Calculated properties

layered hexagonal (held flat) AlN with Zn on 12.5% of the cation sites and compensating vacancies on 4.17% of the N sites, stress-free, one quasi-random Al42Zn6N46 cell | GGA-PBEsol (remark: not checked against measurements) | energy relative to the wurtzite phase 170.2 meV per formula unit
ZrO2:Gd (Pca2₁, 6.25% cation-site substitution, 1.56% of O sites vacant for charge balance), zero stress, single Zr30Gd2O63 SQS, homogeneous polarization switching via the tetragonal phase | HSE06 on r²SCAN+rVV10 geometries (remark: not checked against measurements) | energy barrier for polarization reversal 27.4 meV per formula unit
clean monoclinic ZrO2(-111) surface, F atom (bonded to Zr of the surface) of reacted HF (split into F (on Zr) and H (on O)), surface coverage 0.75 nm⁻² | PBEsol ΔSCF on r²SCAN+rVV10 geometries (remark: not checked against measurements; other products may be lower) | F 1s XPS chemical shift referenced to the F atom bonded to H in the free HF molecule -5.28 eV
bare wurtzite ZnO(10-10), ordered monolayer of the phosphonic acid C12H27O3P (R-PO(OH)2 → RPO3H* + H*, R = dodecyl, H* on a surface anion), 1-molecule cell, 2.98 molecules/nm² | rev-vdW-DF2 (remark: this kind of calculation missed its lab check; protons moved, so the layer isn't quite the equation's product) | monolayer thickness d between the uppermost atoms of the uncoated substrate and of the molecules, neglecting H 11.6 angstrom
MoOCl4/Si(100) adsorption system, bare p(2×2) substrate with buckled dimers, intact molecule, surface coverage 0.85 nm^-2 | r²SCAN+rVV10 (remark: partly dissociated, with a bond stretched by over 18%; at best metastable, as a reacted form is lower in r2SCAN+rVV10) | surface deformation energy 1.41 eV | adsorbate preparation energy 4.07 eV | interaction energy of adsorbate and substrate frozen in their adsorbed geometries -10.23 eV | nonlocal correlation contribution to the adsorption energy (dispersion) -0.48 eV | change in vibrational zero-point energy (ZPE) due to adsorption 0.01 eV | highest harmonic wavenumber of the adsorbate 854 cm^-1
metal–ferroelectric–metal stack (P4mm BaTiO3 (001) film, IrAl (001) electrodes with Ir termination, short-circuited), single-domain TiO2-terminated slab, 17 cation layers thick, CsCl-type IrAl constrained to the slab's in-plane lattice, abrupt contacts | PBEsol on r²SCAN+rVV10 geometries (remark: the same calculation in HSE06 missed its lab check; the electrode is strained by up to 6.2%; carriers spilled into the film in r2SCAN+rVV10, so barriers and fields reflect a pinned band edge, not the interface) | electron injection barrier at the electrode from which the polarization points away 0.18 eV | electron injection barrier at the electrode to which the polarization points -0.27 eV | φ_Bp at the interface where P points from the electrode into the film 1.64 eV | p-type Schottky barrier with polarisation pointing towards the interface 2.08 eV
molecularly adsorbed H(acac) on Mo(111), Hacac: acetylacetone (enol) | detailed balance with unit sticking on optB88-vdW//rev-vdW-DF2 (remark: the same calculation in rev-vdW-DF2 missed its lab check on binding energies) | log10 of the rate constant for desorption in s⁻¹ at 200 °C -7.7 | log10 of the rate constant for desorption in s⁻¹ at 300 °C -3.0 | log10 of the rate constant for desorption in s⁻¹ at 400 °C 0.3
B27-titanium monoboride | RPBE//rev-vdW-DF2 (remark: not checked against measurements) | ΔG_f(200 °C), harmonic approximation -0.813 eV/atom | ΔG_f(300 °C), harmonic approximation -0.809 eV/atom | ΔG_f(400 °C), harmonic approximation -0.805 eV/atom